Computed values

When AgNaPd2 (116) [No. 139] is calculated with r²SCAN, the surface energy is 0.97 J/m2.

We ran GW (G₀W₀@r²SCAN) on rock-salt MgS [Fm-3m] and found that its calculated band gap is 4.86 eV.

When GdO4V2 [No. 141] is calculated with r²SCAN+rVV10, the volume is 11.3 Å³/atom.

When Fe4O9Ti2 [No. 1] is calculated with r²SCAN+U, the shear modulus is 72 GPa and the Young's modulus is 191 GPa.